Relaxed structures from a DFT study of interstitial H near the interface of amorphous ZrO2 on amorphous Al2O3

They can include metastable forms and reference structures, such as a clean host or a free molecule. Learned potentials proposed many of the starting structures, and made any amorphous part.

A periodic cell (Al52HO158Zr40, net moment 1 μB), relaxed in r2SCAN:
251
Lattice="11 0 0 0 11 0 0 0 23.5601" pbc="T T T"
O 0.723 4.524 0.095
Zr 0.022 6.552 0.209
Zr 1.192 9.501 0.254
Zr 4.606 2.228 0.403
O 2.382 0.189 0.453
O 9.575 3.116 0.477
O 3.87 5.385 0.499
O 6.948 7.147 0.529
Zr 8.081 1.868 0.774
O 9.841 8.064 1.075
Zr 7.926 8.772 1.085
Zr 4.47 10.019 1.052
O 9.008 10.885 1.08
O 1.389 7.672 1.44
O 4.37 7.772 1.447
O 0.809 1.905 1.559
O 7.467 4.912 1.586
H 9.85 10.798 1.588
O 6.365 9.95 1.729
Zr 5.39 5.737 1.935
O 4.355 1.023 1.984
O 5.009 3.612 2.005
Zr 0.01 3.763 2.148
O 10.222 5.692 2.095
O 0.475 10.066 2.1
O 7.023 1.536 2.516
O 3.12 9.835 2.585
Zr 2.02 0.617 2.713
O 1.697 4.211 2.967
Zr 10.794 8.139 2.962
O 8.439 9.068 3.102
O 6.723 6.708 3.327
Zr 2.931 7.895 3.268
Zr 8.372 5.332 3.38
O 3.947 6.071 3.374
Zr 5.196 2.347 3.587
O 9.542 3.57 3.617
Zr 7.326 10.754 3.605
O 1.221 6.83 3.996
O 3.297 1.561 4.087
O 9.074 0.707 4.159
O 6.959 3.894 4.19
O 9.433 6.989 4.315
O 0.968 0.726 4.432
Zr 2.663 4.901 4.55
O 5.978 9.501 4.46
O 4.42 3.844 4.724
Zr 7.499 7.917 4.867
O 0.005 9.016 4.863
Zr 8.371 2.484 5.02
O 6.52 1.356 5.064
O 3.372 8.406 5.142
Zr 10.389 10.815 5.516
O 1.726 3.341 5.591
O 8.434 9.67 5.644
O 7.561 5.96 5.677
Zr 0.143 7.095 5.78
Zr 2.345 1.382 5.952
Zr 5.857 4.725 5.998
O 1.74 5.811 6.195
Zr 4.755 9.392 6.189
O 4.183 0.383 6.291
O 10.039 1.919 6.276
O 10.238 5.348 6.413
O 4.258 5.923 6.51
O 6.478 8.257 6.628
O 7.767 3.48 6.692
O 1.314 10.842 6.762
O 4.921 3.206 7.194
Zr 0.747 4.106 7.232
O 1.052 8.005 7.396
Zr 5.758 1.335 7.505
O 7.779 0.75 7.639
Zr 8.49 5.305 7.574
Zr 7.855 9.523 7.64
O 9.944 10.395 7.564
Zr 2.899 6.841 7.724
O 1.636 2.323 7.899
O 8.952 7.519 7.86
O 6.446 5.264 7.993
O 3.705 8.721 7.98
O 5.833 10.268 7.972
Zr 9.525 1.576 8.254
O 10.016 3.712 8.414
Zr 0.762 9.807 8.417
O 1.552 5.413 8.575
O 3.997 0.965 8.889
Zr 5.103 4.184 9.035
O 6.176 2.377 9.263
O 4.114 6.03 9.447
O 0.019 0.731 9.502
O 8.62 5.566 9.603
O 8.455 9.485 9.626
Zr 4.31 10.017 9.563
Zr 2.243 1.744 9.783
O 3.223 3.619 9.79
O 2.189 10.398 9.826
Zr 9.424 7.49 9.945
O 0.071 8.695 10.037
O 8.936 2.159 10.123
O 5.807 8.485 10.17
O 2.3 7.387 10.282
Zr 2.124 5.314 10.522
Zr 9.613 4.046 10.624
O 0.818 3.692 10.651
O 5.785 10.95 10.741
O 5.608 4.05 11.082
O 10.655 6.07 11.101
Zr 4.502 7.252 11.095
Zr 5.614 1.893 11.162
Zr 7.27 9.659 11.24
Zr 10.172 0.824 11.451
O 3.687 1.594 11.46
O 3.681 9.093 11.474
O 8.41 7.86 11.623
Zr 1.56 8.938 11.565
O 1.274 1.412 11.766
O 8.189 0.389 11.978
O 8.26 4.46 12.169
O 3.257 5.91 12.221
O 6.171 6.558 12.24
O 10.167 2.7 12.279
Al 6.536 4.826 12.301
O 10.93 10.084 12.309
Al 0.872 3.149 12.375
Al 2.726 1.209 12.923
Al 10.777 6.279 12.871
O 6.459 2.14 12.983
O 1.145 7.452 13.029
O 0.681 4.774 13.21
Al 7.543 7.36 13.151
O 6.965 9.114 13.218
O 2.107 10.458 13.413
O 2.221 2.894 13.542
Al 8.113 1.361 13.551
O 9.113 6.334 13.705
O 4.246 0.639 13.83
Al 2.751 6.595 13.816
O 9.805 0.73 13.891
O 6.625 4.627 14.067
Al 0.308 10.666 14.069
Al 8.414 4.567 14.153
O 3.56 8.189 14.155
Al 5.611 1.535 14.433
Al 3.577 10.012 14.44
O 8.655 2.836 14.484
O 4.378 5.861 14.677
O 7.022 0.486 14.757
Al 1.526 4.084 14.836
O 6.77 7.31 14.929
Al 6.854 9.717 14.877
O 0.86 1.198 15.067
Al 10.23 2.123 15.1
Al 4.911 7.531 15.192
Al 5.401 4.615 15.319
O 1.939 5.831 15.258
O 10.817 9.651 15.436
O 10.836 3.837 15.501
O 5.181 9.499 15.467
O 5.213 2.815 15.596
O 8.227 9.181 15.852
O 8.425 5.217 15.975
O 3.057 10.794 15.963
Al 8.204 7.309 16.085
Al 2.176 1.331 16.227
O 2.383 3.188 16.166
O 9.973 7.085 16.403
O 9.664 1.232 16.523
Al 10.237 5.188 16.618
Al 9.329 10.43 16.559
Al 0.037 8.462 16.725
O 4.299 7.358 16.853
Al 2.247 6.26 16.995
O 5.843 4.895 17.07
Al 4.332 10.293 17.185
Al 5.494 2.397 17.36
O 1.614 7.927 17.361
O 5.285 0.721 17.489
Al 7.631 4.672 17.516
O 7.237 2.855 17.576
O 0.695 5.528 17.566
O 7.353 7.151 17.672
O 8.01 0.005 17.788
Al 8.525 1.676 17.756
O 2.433 1.544 17.939
O 10.322 9.697 17.862
Al 2.494 3.387 17.958
Al 5.606 7.612 17.986
O 9.55 4.36 18.102
O 3.16 5.175 18.073
O 5.523 9.331 18.207
O 2.959 10.074 18.405
O 4.36 3.154 18.58
Al 4.864 4.971 18.619
Al 2.107 8.669 18.894
Al 6.87 10.257 18.857
O 1.123 3.565 19.133
Al 0.115 5.084 19.243
O 9.161 2.03 19.335
O 7.605 5.133 19.266
O 5.287 6.573 19.339
Al 2.633 0.514 19.445
Al 8.037 6.979 19.427
Al 10.63 10.37 19.492
O 9.767 6.846 19.647
O 7.706 8.882 19.645
O 0.807 0.629 19.738
Al 8.787 3.822 19.762
O 0.665 8.99 19.879
O 6.672 0.438 20.237
O 3.029 7.923 20.178
O 1.103 6.229 20.26
Al 0.922 2.309 20.359
O 5.306 4.417 20.42
O 2.683 2.01 20.478
Al 3.917 3.219 20.578
Al 10.996 7.561 20.648
Al 8.248 1.246 20.711
O 10.21 4.258 20.726
O 9.416 10.772 20.693
O 3.712 10.658 20.757
O 7.794 3.007 21.009
Al 2.69 6.326 21.036
Al 5.773 6.069 21.099
O 7.279 7.003 21.124
Al 7.256 8.737 21.344
Al 3.975 8.914 21.333
Al 5.26 0.298 21.416
O 2.962 4.553 21.363
O 5.017 2.221 21.584
O 5.662 9.39 21.615
Al 6.34 3.456 21.783
O 4.398 6.952 21.884
O 0.399 2.437 22.067
O 0.08 8.088 22.353
O 8.312 1.013 22.501
Al 10.331 3.89 22.524
O 6.437 5.062 22.496
Al 9.43 10.648 22.511
O 8.304 9.267 22.646
O 2.047 6.429 22.765
O 9.395 5.519 22.93
O 0.115 10.964 22.94
O 3.202 8.908 23.037
Al 2.502 4.577 23.136
O 5.113 0.344 23.204
Al 1.267 1.529 23.398
O 2.748 2.802 23.43
O 6.54 2.752 23.48
Al 7.73 5.657 23.52
Al 3.57 7.11 23.519

A periodic cell (Al52HO158Zr40, net moment 1 μB), relaxed in r2SCAN:
251
Lattice="11 0 0 0 11 0 0 0 23.5601" pbc="T T T"
O 0.7 4.525 0.082
Zr 10.984 6.55 0.185
Zr 1.174 9.474 0.181
O 2.323 0.181 0.409
Zr 4.622 2.244 0.43
O 9.58 3.093 0.491
O 3.848 5.39 0.49
O 6.9 7.187 0.537
Zr 8.105 1.768 0.794
O 9.788 8.061 1.021
Zr 4.397 10.02 1.044
Zr 7.904 8.853 1.07
O 1.31 7.739 1.426
O 4.283 7.787 1.439
O 8.636 10.904 1.369
O 0.797 1.908 1.575
O 7.446 4.959 1.609
O 6.219 9.847 1.784
Zr 5.362 5.772 1.942
H 10.469 10.608 1.908
O 4.267 1.031 1.993
O 4.996 3.642 2.02
Zr 10.951 3.772 2.136
O 10.244 5.741 2.101
O 0.299 10.114 2.102
O 6.911 1.588 2.516
O 2.946 9.842 2.52
Zr 2.071 0.713 2.732
O 1.664 4.165 2.949
Zr 10.662 8.024 2.951
O 8.414 8.972 3.117
Zr 2.851 7.9 3.248
O 3.871 6.096 3.344
Zr 8.301 5.317 3.426
O 6.638 6.673 3.397
Zr 7.371 10.787 3.462
Zr 5.205 2.395 3.627
O 9.51 3.567 3.619
O 1.199 6.787 3.986
O 3.302 1.631 4.117
O 9.06 0.674 4.213
O 6.95 3.893 4.232
O 9.415 6.936 4.348
O 0.997 0.714 4.429
Zr 2.613 4.9 4.513
O 6.059 9.582 4.492
O 4.412 3.925 4.728
O 0.028 8.983 4.814
Zr 7.489 7.941 4.884
O 6.514 1.405 5.093
Zr 8.374 2.469 5.072
O 3.386 8.482 5.065
Zr 10.417 10.769 5.528
O 1.708 3.347 5.592
O 7.562 5.963 5.711
O 8.549 9.55 5.712
Zr 0.152 7.094 5.794
Zr 2.338 1.391 5.979
Zr 5.834 4.785 6.023
O 1.762 5.822 6.203
Zr 4.767 9.419 6.163
O 4.183 0.406 6.286
O 10.076 1.912 6.283
O 10.252 5.354 6.44
O 4.287 6.007 6.544
O 6.467 8.271 6.639
O 7.802 3.469 6.735
O 1.324 10.824 6.756
O 4.925 3.229 7.191
Zr 0.757 4.112 7.242
O 1.051 8.014 7.401
Zr 5.781 1.35 7.47
O 7.803 0.745 7.6
Zr 8.497 5.302 7.595
O 9.97 10.409 7.592
Zr 7.869 9.516 7.653
Zr 2.903 6.859 7.757
O 1.657 2.322 7.897
O 8.95 7.506 7.901
O 6.454 5.267 8.019
O 3.7 8.75 7.96
O 5.842 10.294 7.963
Zr 9.541 1.574 8.249
O 10.04 3.707 8.431
Zr 0.779 9.813 8.436
O 1.554 5.42 8.587
O 4 0.971 8.887
Zr 5.113 4.175 9.044
O 6.19 2.368 9.251
O 0.047 0.745 9.508
O 4.127 6.025 9.456
Zr 4.324 10.025 9.548
O 8.631 5.553 9.626
O 8.478 9.492 9.638
Zr 2.258 1.745 9.79
O 3.229 3.624 9.797
O 2.206 10.4 9.841
Zr 9.44 7.483 9.957
O 0.088 8.693 10.045
O 8.946 2.15 10.126
O 5.824 8.484 10.155
O 2.322 7.396 10.263
Zr 2.135 5.315 10.528
Zr 9.63 4.035 10.629
O 0.833 3.689 10.66
O 5.797 10.944 10.74
O 5.625 4.038 11.085
O 10.675 6.066 11.107
Zr 4.522 7.255 11.092
Zr 5.639 1.885 11.155
Zr 7.282 9.656 11.24
Zr 10.187 0.821 11.448
O 3.709 1.601 11.461
O 3.701 9.091 11.476
O 8.421 7.859 11.63
Zr 1.581 8.938 11.566
O 1.292 1.41 11.774
O 8.203 0.382 11.98
O 8.275 4.452 12.18
O 3.267 5.919 12.218
O 6.184 6.55 12.237
O 10.182 2.693 12.284
Al 6.551 4.818 12.302
O 10.95 10.085 12.304
Al 0.887 3.144 12.381
Al 2.747 1.209 12.92
Al 10.789 6.276 12.877
O 6.479 2.135 12.981
O 1.158 7.449 13.03
O 0.692 4.769 13.216
Al 7.551 7.356 13.151
O 6.963 9.107 13.216
O 2.124 10.458 13.412
O 2.239 2.893 13.548
Al 8.129 1.356 13.55
O 9.122 6.331 13.709
O 4.268 0.631 13.821
Al 2.76 6.595 13.814
O 9.817 0.725 13.893
O 6.633 4.618 14.069
Al 0.326 10.668 14.059
Al 8.424 4.559 14.151
O 3.571 8.187 14.158
Al 5.627 1.531 14.426
Al 3.594 10.011 14.436
O 8.667 2.83 14.488
O 4.386 5.853 14.673
O 7.036 0.48 14.759
Al 1.537 4.084 14.838
O 6.776 7.301 14.927
Al 6.86 9.711 14.873
O 0.872 1.197 15.069
Al 10.242 2.119 15.1
Al 4.919 7.522 15.191
Al 5.405 4.605 15.317
O 1.951 5.829 15.257
O 10.827 9.638 15.405
O 10.848 3.832 15.506
O 5.19 9.495 15.471
O 5.219 2.803 15.595
O 8.235 9.171 15.841
O 8.435 5.21 15.975
O 3.079 10.808 15.956
Al 8.213 7.298 16.078
Al 2.191 1.339 16.221
O 2.397 3.193 16.169
O 9.985 7.076 16.39
O 9.674 1.224 16.521
Al 9.333 10.423 16.537
Al 10.249 5.187 16.616
Al 0.054 8.451 16.689
O 4.302 7.343 16.851
Al 2.267 6.255 16.992
O 5.846 4.888 17.067
Al 4.344 10.297 17.179
O 1.627 7.924 17.337
Al 5.504 2.393 17.361
O 5.309 0.714 17.514
Al 7.634 4.673 17.511
O 7.247 2.853 17.564
O 0.711 5.525 17.563
Al 8.528 1.668 17.748
O 7.357 7.141 17.662
O 10.339 9.686 17.821
O 8.02 10.993 17.788
O 2.446 1.545 17.934
Al 2.507 3.387 17.962
Al 5.611 7.606 17.982
O 9.565 4.375 18.112
O 3.169 5.173 18.086
O 5.519 9.323 18.2
O 2.965 10.076 18.392
O 4.372 3.15 18.58
Al 4.876 4.965 18.625
Al 2.121 8.664 18.867
Al 6.858 10.262 18.851
O 1.128 3.556 19.133
Al 0.117 5.068 19.234
O 9.155 2.043 19.326
O 7.6 5.126 19.261
O 5.303 6.57 19.34
Al 2.648 0.515 19.437
Al 8.019 6.974 19.428
Al 10.658 10.37 19.425
O 9.748 6.862 19.645
O 7.665 8.866 19.643
O 0.82 0.627 19.732
Al 8.785 3.828 19.765
O 0.676 8.991 19.846
O 6.669 0.433 20.247
O 1.091 6.227 20.249
O 3.03 7.911 20.155
Al 0.933 2.305 20.362
O 5.302 4.416 20.429
O 2.692 2.008 20.476
Al 3.922 3.22 20.59
Al 10.995 7.569 20.614
O 9.41 10.756 20.584
Al 8.24 1.259 20.693
O 10.209 4.253 20.735
O 3.715 10.654 20.745
O 7.79 3.01 21.011
Al 2.676 6.319 21.026
Al 5.764 6.056 21.111
O 7.274 6.985 21.138
Al 7.228 8.718 21.342
Al 3.968 8.908 21.31
Al 5.252 0.3 21.431
O 2.948 4.549 21.365
O 5.016 2.22 21.596
O 5.647 9.386 21.631
Al 6.349 3.443 21.82
O 4.382 6.95 21.874
O 0.394 2.415 22.067
O 0.088 8.12 22.317
Al 9.443 10.598 22.344
O 8.395 0.997 22.471
Al 10.305 3.868 22.532
O 6.415 5.056 22.521
O 8.312 9.271 22.606
O 2.021 6.434 22.759
O 9.363 5.515 22.94
O 3.158 8.904 22.994
O 0.018 10.936 23.005
Al 2.486 4.574 23.139
O 5.094 0.34 23.221
Al 1.26 1.554 23.418
O 2.748 2.805 23.445
O 6.551 2.707 23.488
Al 7.697 5.696 23.539
Al 3.55 7.104 23.5

A periodic cell (Al52HO158Zr40, charge -1), relaxed in r2SCAN:
251
Lattice="11 0 0 0 11 0 0 0 23.5601" pbc="T T T"
O 0.727 4.542 0.106
Zr 1.105 9.382 0.133
Zr 0.033 6.615 0.224
Zr 4.618 2.227 0.434
O 2.333 0.137 0.502
O 9.591 3.097 0.484
O 3.865 5.394 0.488
O 6.94 7.171 0.523
Zr 8.113 1.779 0.797
O 9.889 8.201 0.969
Zr 7.907 8.842 1.074
Zr 4.329 10.014 1.059
O 4.291 7.794 1.441
O 8.608 10.921 1.4
O 0.793 1.912 1.597
O 7.425 4.932 1.592
O 1.378 7.823 1.566
O 6.211 9.841 1.749
Zr 5.383 5.753 1.941
O 4.295 1.05 2.015
O 4.991 3.649 2.019
H 10.519 10.634 1.964
Zr 10.94 3.776 2.12
O 10.154 5.743 2.127
O 0.33 10.114 2.141
O 6.931 1.623 2.54
Zr 2.07 0.684 2.743
O 3.079 9.881 2.724
O 1.654 4.201 2.933
Zr 10.602 7.999 2.923
O 8.421 8.974 3.121
Zr 2.87 7.891 3.239
O 3.884 6.106 3.347
Zr 8.34 5.33 3.383
O 6.663 6.674 3.384
Zr 7.347 10.783 3.412
Zr 5.192 2.405 3.627
O 9.51 3.538 3.612
O 1.202 6.789 3.991
O 3.282 1.66 4.122
O 9.018 0.641 4.25
O 6.949 3.907 4.229
O 0.98 0.726 4.446
O 9.421 6.943 4.388
Zr 2.602 4.903 4.501
O 6.067 9.586 4.494
O 4.408 3.943 4.726
O 0.07 8.988 4.783
Zr 7.489 7.934 4.894
O 6.472 1.435 5.125
Zr 8.358 2.469 5.055
O 3.384 8.397 5.127
Zr 10.418 10.75 5.522
O 1.69 3.36 5.588
O 7.548 5.98 5.747
O 8.588 9.485 5.745
Zr 0.167 7.11 5.782
Zr 2.323 1.402 5.972
Zr 5.854 4.764 6.016
O 1.768 5.824 6.202
Zr 4.752 9.412 6.152
O 4.163 0.397 6.281
O 10.067 1.919 6.279
O 10.255 5.377 6.457
O 4.303 5.979 6.583
O 6.454 8.28 6.643
O 7.793 3.477 6.725
O 1.325 10.825 6.765
O 4.909 3.221 7.185
Zr 0.753 4.127 7.239
Zr 5.777 1.347 7.436
O 1.045 8.021 7.403
O 7.801 0.74 7.583
Zr 8.493 5.309 7.6
O 9.971 10.414 7.598
Zr 2.916 6.86 7.737
Zr 7.863 9.51 7.66
O 1.65 2.334 7.897
O 8.923 7.511 7.935
O 6.459 5.251 8.038
O 3.699 8.752 7.975
O 5.833 10.302 7.967
Zr 9.536 1.572 8.232
O 10.035 3.71 8.43
Zr 0.779 9.813 8.434
O 1.558 5.432 8.587
O 3.982 0.975 8.885
Zr 5.097 4.174 9.027
O 6.177 2.366 9.236
O 0.05 0.755 9.506
O 4.117 6.029 9.462
Zr 4.32 10.033 9.543
O 8.633 5.554 9.636
O 8.48 9.509 9.648
Zr 2.25 1.746 9.783
O 3.217 3.625 9.807
O 2.2 10.398 9.851
Zr 9.439 7.488 9.967
O 8.939 2.148 10.118
O 0.086 8.697 10.05
O 5.823 8.486 10.156
O 2.317 7.401 10.289
Zr 2.128 5.32 10.527
Zr 9.627 4.03 10.618
O 0.822 3.694 10.659
O 5.792 10.948 10.742
Zr 5.63 1.892 11.138
O 5.625 4.043 11.072
O 10.679 6.071 11.108
Zr 4.514 7.26 11.09
Zr 7.274 9.659 11.239
Zr 10.181 0.818 11.436
O 3.704 1.599 11.462
O 3.704 9.098 11.482
O 8.416 7.865 11.637
Zr 1.582 8.944 11.566
O 1.284 1.411 11.773
O 8.2 0.384 11.979
O 8.273 4.452 12.176
O 3.266 5.915 12.223
O 6.18 6.554 12.234
O 10.173 2.686 12.281
Al 6.55 4.823 12.288
O 10.941 10.086 12.305
Al 0.877 3.144 12.377
Al 2.74 1.21 12.917
Al 10.789 6.277 12.877
O 6.469 2.135 12.971
O 1.155 7.45 13.04
O 0.68 4.765 13.217
Al 7.544 7.359 13.152
O 6.954 9.111 13.218
O 2.117 10.458 13.404
Al 8.122 1.361 13.541
O 2.231 2.893 13.543
O 9.119 6.332 13.706
O 4.252 0.639 13.833
Al 2.757 6.596 13.815
O 9.805 0.722 13.899
O 6.63 4.628 14.056
Al 8.42 4.562 14.139
Al 0.317 10.668 14.054
O 3.565 8.189 14.16
Al 5.619 1.539 14.422
Al 3.582 10.01 14.432
O 8.66 2.834 14.482
O 4.383 5.866 14.678
O 7.03 0.489 14.752
Al 1.532 4.074 14.835
O 6.774 7.3 14.925
Al 6.857 9.723 14.87
O 0.866 1.195 15.063
Al 10.233 2.116 15.096
Al 4.919 7.533 15.193
Al 5.41 4.62 15.309
O 1.946 5.818 15.253
O 10.824 9.637 15.402
O 10.842 3.826 15.502
O 5.188 9.501 15.463
O 5.215 2.826 15.573
O 8.233 9.174 15.832
O 8.429 5.211 15.967
O 3.052 10.78 15.955
Al 8.213 7.297 16.073
Al 2.184 1.324 16.219
O 2.389 3.18 16.168
O 9.984 7.075 16.382
O 9.667 1.225 16.519
Al 9.33 10.425 16.53
Al 10.236 5.176 16.611
Al 0.051 8.453 16.688
O 4.322 7.369 16.855
Al 2.237 6.237 16.989
O 5.851 4.891 17.061
Al 4.347 10.288 17.167
Al 5.491 2.405 17.336
O 1.628 7.914 17.323
O 5.275 0.732 17.437
Al 7.637 4.655 17.506
O 7.237 2.843 17.551
O 0.692 5.512 17.56
Al 8.52 1.664 17.747
O 7.367 7.149 17.661
O 10.335 9.693 17.815
O 8.011 10.989 17.779
O 2.433 1.531 17.931
Al 2.505 3.373 17.963
Al 5.627 7.618 17.986
O 9.545 4.344 18.089
O 3.165 5.173 18.069
O 5.545 9.341 18.203
O 2.977 10.065 18.39
O 4.367 3.152 18.561
Al 4.871 4.968 18.616
Al 2.135 8.648 18.856
Al 6.899 10.237 18.876
O 1.125 3.551 19.131
Al 0.11 5.067 19.239
O 9.152 2.032 19.322
O 7.6 5.115 19.253
O 5.312 6.57 19.332
Al 2.652 0.508 19.437
Al 8.036 6.954 19.42
Al 10.669 10.362 19.428
O 9.772 6.806 19.592
O 7.713 8.851 19.65
O 0.829 0.619 19.751
Al 8.785 3.816 19.763
O 0.676 8.965 19.804
O 6.68 0.425 20.244
O 1.112 6.215 20.236
O 3.04 7.904 20.152
Al 0.942 2.307 20.379
O 5.294 4.416 20.416
O 2.702 2.011 20.46
Al 3.923 3.223 20.601
Al 10.991 7.542 20.587
O 9.423 10.755 20.586
Al 8.248 1.254 20.7
O 10.21 4.247 20.725
O 3.718 10.655 20.74
O 7.781 3 20.998
Al 2.68 6.32 21.042
Al 5.777 6.048 21.101
O 7.289 6.976 21.124
Al 7.247 8.707 21.349
Al 3.974 8.907 21.306
Al 5.256 0.291 21.433
O 2.95 4.548 21.383
O 5.023 2.212 21.584
O 5.66 9.379 21.592
Al 6.351 3.43 21.824
O 4.402 6.943 21.867
O 0.418 2.438 22.081
O 0.03 8.137 22.237
Al 9.467 10.602 22.351
O 8.404 0.997 22.475
Al 10.334 3.912 22.544
O 6.431 5.047 22.505
O 8.307 9.292 22.613
O 2.041 6.46 22.772
O 9.378 5.516 22.939
O 3.165 8.898 22.974
O 0.022 10.997 23.033
O 5.068 0.324 23.218
Al 2.493 4.563 23.161
Al 1.23 1.497 23.446
O 6.548 2.697 23.487
O 2.754 2.786 23.453
Al 7.724 5.671 23.529
Al 3.578 7.11 23.494
